Simulation summary

Task: estimate the PBEsol ΔSCF on HSE06 geometries result for an added S atom (bonded to 2 Si at 2.10 to 2.16 Å with an angle of 103°; 0.9 Å into the Si from the interface) at a regular Si-Si bond with added S (charge 0; 1.6 Å into the Si from the interface) in a stack of SiO2 on Si(001) (model 2) (remark: atoms' shifts narrowly missed their lab check; one small model of the interface; the passivant doesn't stay bonded at the defect; the named bond stays whole, and another breaks).
Answer: core-level S 2p3/2 binding energy (from the valence band maximum of Si, calibrated to one measured line) 161.74 eV

Task: estimate the B3LYP-D4/C-PCM result for cleavage of the Si–O bond of Si(CH₃)₃–OSiH₃, a molecular model of a low-κ organosilicate dielectric, by a pair of HF molecules in water (3 extra explicit H2O, [preassociated etchant] = 1 M, direct route, no adduct) (remark: this method missed its lab check).
Answer: Gibbs energy rise at 25 °C (between the two points that set ωB97M-V's barrier) 101.8 kJ/mol

Q: What does rev-vdW-DF2 give for the reaction Co(PF2)(PF3)* → Co(PF2)* + PF3* on Al/Co-terminated CoAl(110) (remark: this method missed its lab check; the saddle has no imaginary mode on a rigid slab; an earlier saddle may be higher)?
A: The activation barrier from the adsorbed reactant is 0.19 eV.

Task: estimate the rev-vdW-DF2 result for diffusion of subsurface F toward the Al/Sc-terminated Al₃Sc(111) surface (1.1 × 10¹⁴ F atoms/cm², migration from the most favorable site 2.15–4.3 Å deep to the most favorable one no deeper than 2.15 Å) (remark: not checked against measurements).
Answer: overall barrier (without zero-point energy) 0.13 eV, zero-point correction to the barrier -0.01 eV and rate prefactor (300 °C) 3.7e+12 s⁻¹

Task: estimate the HSE06 (relaxed in HSE06) + transition-state theory with r²SCAN prefactors result for oxygen vacancy in amorphous mixed In–Zn oxide, metal ratio In:Zn = 1:1 (162-atom supercell, sample 2) (remark: a learned potential made the glass; not checked against measurements).
Answer: log10 of the defect's diffusivity in cm²/s (at 100 °C, Fermi level at the conduction band minimum, with trapping at charge 0) -19.6, log10 of the defect's diffusivity in cm²/s (at 200 °C, Fermi level at the conduction band minimum, with trapping at charge 0) -15.9, log10 of the defect's diffusivity in cm²/s (at 300 °C, Fermi level at the conduction band minimum, with trapping at charge 0) -13.6 and log10 of the defect's diffusivity in cm²/s (at 400 °C, Fermi level at the conduction band minimum, with trapping at charge 0) -11.9

Q: What does DFT-LDA give for La-doped, O-deficient tetragonal ZrO₂ (P42/nmc) with La on 6.25% of cation sites and compensating vacancies on 1.56% of O sites (lattice-matched to the polar phase's (111) plane under +3% biaxial strain, own minimum-energy orientation, cation disorder from a single Zr₃₀La₂O₆₃ SQS) (remark: not checked against measurements; the tetragonal cell is distorted, and is tetragonal only on average)?
A: The shortest edge of the pseudocubic cell is 5.123 Å, the middle edge of the pseudocubic cell is 5.134 Å and the longest edge of the pseudocubic cell is 5.222 Å.

Q: What does CCSD(T)//PBE0-D3(BJ) give for the gas-phase reaction RuH2(PF3)4 → Ru(PF3)4 + H2 (remark: not checked against measurements)?
A: The reaction enthalpy at 298 K is 162.5 kJ/mol.

Task: estimate the r²SCAN+rVV10 result for Pca2₁ HfO₂ with 3.12% Ca on cation sites, compensated by vacancies on 1.56% of O sites ((111) film, in-plane biaxial strain -1%, a single quasi-random Hf₃₁CaO₆₃ configuration).
Answer: mean Bader charge of Ca 1.57 e, mean Bader charge of Hf 2.73 e and mean Bader charge of O -1.37 e